DFT results

polar orthorhombic (Pca21) ZrO2 with Ba on 3.12% of the cation sites and compensating vacancies on 1.56% of the O sites ((111) film at -1% biaxial strain, one quasi-random Zr31BaO63 cell, uniform polarization reversal with the polar and spacer layers swapping roles) was studied in r2SCAN+rVV10, where its average anion displacement relative to the cations equals 0.549 Å and its effective anion charge averaged over the switching path equals -1.97 e.
Within r2SCAN+rVV10, ZrO2:(In,Ta) in the polar Pca2₁ phase, on 12.5% and 12.5% of cation sites respectively (stress-free, one quasi-random Zr24In4Ta4O64 cell, uniform polarization reversal with oxygen crossing the cation planes, through Pbcm) is found to have an average anion displacement relative to the cations of 0.702 Å and an effective anion charge averaged over the switching path of -2.02 e.
Sc-doped, O-deficient Pca2_1 HfO2 with Sc on 6.25% of cation sites and O vacancies on 1.56% (charge-compensating) plus 3.12% (uncompensated) of the O sites (stress-free, one quasi-random Hf30Sc2O61 cell, uniform polarization reversal with oxygen crossing the cation planes, through Pbcm) was studied in r2SCAN+rVV10, where its average anion displacement relative to the cations equals 0.714 Å and its effective anion charge averaged over the switching path equals -2.04 e.
ZrO2:(La,Ta) in the polar Pca2₁ phase, on 3.12% and 3.12% of cation sites respectively (stress-free, one quasi-random Zr30LaTaO64 cell, uniform polarization reversal with oxygen crossing the cation planes, through Pbcm) was studied in r2SCAN+rVV10, where its average anion displacement relative to the cations equals 0.705 Å and its effective anion charge averaged over the switching path equals -2.03 e.